First-principles data

formula; symmetry; case; method; remark; result; experiment
CsBiSSe; R3m; ε_biax = -1.6% in the (0001) plane; LDA; doubtful; hole effective mass (harmonic mean over directions) 0.588 m₀; -
ordered Sn0.1Ge0.1Si0.8; Imm2; -; r2SCAN; -; hole effective mass (harmonic mean over directions) 0.199 m₀; -
ScInTeS5; P1; -; PBEsol; -; hole effective mass (harmonic mean over directions) 1.488 m₀; -
Cs2InH4F; P4/mmm; -; PBEsol; -; "hole effective mass (harmonic mean over directions) 0.683 m₀; Hill shear modulus 10.12 GPa; Young's modulus (Voigt–Reuss–Hill average) 25.48 GPa; elastic tensor component C11 30.35 GPa; elastic tensor component C12 1.72 GPa"; -
SnF4; C2/c; -; rVV10; doubtful; hole effective mass (harmonic mean over directions) 3.000 m₀; -
C2H2N4O12; P21/c; ε_biax = +2.4% in the (010) plane; r2SCAN; doubtful; hole effective mass (harmonic mean over directions) 5.163 m₀; -
Ag4CuCl5; R3m; -; MGGAC; -; hole effective mass (harmonic mean over directions) 2.075 m₀; -
ordered Zn0.75Hg0.25S0.75Te0.125Se0.125; Imm2; -; r2SCAN; -; hole effective mass (harmonic mean over directions) 0.294 m₀; -
CuAgSbO3; Pc; under an applied pressure of 5 GPa; PBEsol; doubtful; hole effective mass (harmonic mean over directions) 2.631 m₀; -
chalcopyrite CuBSe2; -; ε_biax = +1% in the (100) plane; PBEsol; -; "hole effective mass (harmonic mean over directions) 0.339 m₀; 50th-percentile optical transition energy 4.439 eV; strain-induced change in total energy 1.440 meV/atom; average in-plane stress (tensile positive) 1.413 GPa"; -
Ba2WO5; Pnma; -; PBEsol; -; hole effective mass (harmonic mean over directions) 4.541 m₀; -
Cs3Rb2CuBiSb; R3m; -; HLE17; doubtful; hole effective mass (harmonic mean over directions) 1.454 m₀; -
2H-LiTaS2; -; uniaxial [1-100] strain of -1.5%, laterally clamped; r2SCAN; -; "hole effective mass (harmonic mean over directions) 0.569 m₀; strain-induced change in total energy 2.595 meV/atom; uniaxial stress (tension positive) -3.510 GPa"; -
In3Al4P4As3; R3m; -; PBEsol; -; hole effective mass (harmonic mean over directions) 0.204 m₀; -
beta-SnS; Cmcm; ε_biax = -2% in the (010) plane; LMBJ; -; hole effective mass (harmonic mean over directions) 0.150 m₀; unstrained SnS (orthorhombic, Pnma): hole mass = 0.95 m_e (density-of-states)
Rb2TiWN4; I-4; +1% biaxial strain in the (001) plane; SCAN+rVV10; -; hole effective mass (harmonic mean over directions) 0.693 m₀; -
cubic perovskite SrSiO3; -; ε_biax = -1.5% in the (001) plane; HSE06; doubtful; hole effective mass (harmonic mean over directions) 0.871 m₀; -
SO2; Aea2; under an applied pressure of 0.5 GPa; r2SCAN+D3(BJ); -; hole effective mass (harmonic mean over directions) 1.760 m₀; -
ordered Mg0.4Hg0.6S0.8Se0.2; Imm2; -; PBEsol; -; hole effective mass (harmonic mean over directions) 0.226 m₀; -
WMo2Se4Te2; P3m1; +3.6% uniaxial strain along [11-20]; LDA; -; hole effective mass (harmonic mean over directions) 0.657 m₀; -
wolframite-type MgMoO4; P2/c; -; TPSS; doubtful; hole effective mass (harmonic mean over directions) 3.086 m₀; -
NaBe4P3; R-3m; -; SCAN+rVV10; -; hole effective mass (harmonic mean over directions) 0.431 m₀; -
Li2MgSiS4; I-4; ε_biax = -1% in the (001) plane; HSE06; doubtful; hole effective mass (harmonic mean over directions) 1.432 m₀; -
bismuthinite (Bi2S3); Pnma; -; r2SCAN+D3(BJ); -; hole effective mass (harmonic mean over directions) 1.756 m₀; -